Computed values

Crystal  Space group  System  Theory  Cell volume per atom [Å³/atom]
KTmAgO<sub>2</sub>  P2/m  -  r2SCAN  16.0
Ti<sub>4</sub>CO<sub>2</sub>  Pmmm  spin-unpolarized  r2SCAN+rVV10  10.8
NiRh<sub>2</sub>Sb<sub>3</sub>  C2/m  -  r2SCAN+rVV10  18.4
Sn4Si  P3  -  r2SCAN  31.9
MgPdInSb<sub>3</sub>  P3m1  -  r2SCAN+rVV10  26.7
Fe<sub>2</sub>Al<sub>2</sub>Si<sub>3</sub>  Fmm2  -  r2SCAN  13.0
Si<sub>2</sub>CO<sub>2</sub>  P2<sub>1</sub>  -  r2SCAN+rVV10  12.3
FeNi<sub>2</sub>Au  P4/mmm  -  r2SCAN  12.7
Rb3Zr2Cl9  P63/mmc  -  HSEsol  28.7
Sc<sub>4</sub>C<sub>3</sub>  I-43d  -  r2SCAN+rVV10  13.2
Rb<sub>2</sub>AuBi  Cmcm  -  r2SCAN  39.8
MgAu3Al5  P4/nmm  -  r2SCAN  18.4